SCAN+rVV10 run on Y4Ag3Zn in P4/mmm, #123 finished: density of electronic states g(E) within roughly 0.4 eV on either side of the Fermi level = 0.646 states/eV per atom
r²SCAN run on AlVO4 in C2/m finished: smallest interatomic separation = 1.650 Å
r²SCAN run on TaTi2Fe3As3 in Amm2, #38 finished: volume per atom = 13.5 Å³ per atom
HSE06 run on K3Na3Bi2 in P3m1, (11-20) surface, 14.1 Å film finished: calculated minimum direct band gap = 0.370 eV
HSE06 run on Sc4PtIn3 in P4/mmm, #123, (110) facet, 4.6 Å film (remark: doubtful: it includes the strain energy of another functional's geometry) finished: surface energy per unit area = 1.03 J m⁻²
PET-OMAD-S (machine-learned potential) run on La2InGe in Amm2, #38, neutral lanthanum vacancy (next to 4 Ge and 3 In), 28-atom cell, from the pure elements finished: defect formation energy = 2.30 eV
PET-MAD-S 1.6 (machine-learned potential) run on BaCaGa2Si2 in P63/mmc, neutral Ba vacancy, 36-atom cell, from the pure elements finished: defect formation energy = 2.44 eV
LDA run on Cu2AgNi3O6 in C2/m, #12 finished: magnetization M = 0.19 μB/atom
HSE06 run on Ru2Co3, (100) film, about 11 Å thick ({211} on the underlying cubic axes), with Cu for the outermost Ru finished: density of electronic states g(E) within roughly 0.2 eV on either side of the Fermi level = 0.388 states/eV per atom, spin polarization ratio near the Fermi energy = -32.48 %, largest local spin magnetic moment μ_spin = 2.285 Bohr magnetons
r²SCAN+rVV10 run on La2FeSnO6 in R-3, #148 (remark: not the ground state) finished: calculated largest eigenvalue gap in the neighborhood of the Fermi level = 1.094 eV, calculated energy gap between occupied and unoccupied states = 0.864 eV
HSE06 run on Ba2LuSbO6 in Fm-3m, neutral He interstitial, 40-atom cell, from the pure elements (remark: doubtful: it includes the strain energy of another functional's geometry) finished: defect formation energy = 1.63 eV
rev-vdW-DF2 run on InSn3Te4 in P4/mmm, #123 finished: density of electronic states g(E) within roughly 0.4 eV on either side of the Fermi level = 0.261 states/eV per atom
MS-PBEl run on BiFeO3 in R-3c finished: magnetization M = 0.99 μB/atom [expt.: BiFeO3 (perovskite): saturation moment per atom 0.01 μB (in a saturating field, 5 K, weak ferromagnetism of canted antiferromagnet, epitaxial film, SQUID magnetometry)]
LDA run on AlB2-type CrB2 finished: magnetization M = 0.13 μB/atom
GGA-PBEsol run on SrSiAs2O8 in C2/m finished: modulus of rigidity (Hill average) = 54.26 GPa, modulus of elasticity (Hill average) = 131.3 GPa, Poisson's ratio (Voigt–Reuss–Hill average) = 0.210, longitudinal sound velocity v_l (polycrystalline) = 5.826 km s⁻¹, v_t (polycrystal) = 3.531 km s⁻¹
r²SCAN run on Fe13Si2 in C2/m, #12 (remark: doubtful) finished: B_0 = 174 GPa